DFT results

We ran HSE06 on r²SCAN geometries on an O atom (neighbours Ga at 1.81 Å (which has 4 O), In at 2.07 Å (5 O), In at 2.11 Å (5 O); 3.23 Å from the defect) at an O vacancy (charge +1; the missing O was bonded to 2 In and 1 Ga; nearest metals In at 1.9 Å, In at 2.0 Å, Ga at 2.6 Å, Ga at 2.7 Å and In at 3.5 Å) in InGaZnO4 in the amorphous phase (remark: not checked against measurements; a learned potential made the glass) and found that its isotropic ¹⁷O hyperfine coupling is -33.6 MHz, its principal ¹⁷O hyperfine value (smallest in size) is -22.8 MHz, its principal ¹⁷O hyperfine value (middle in size) is -22.9 MHz and its principal ¹⁷O hyperfine value (largest in size) is -55.1 MHz.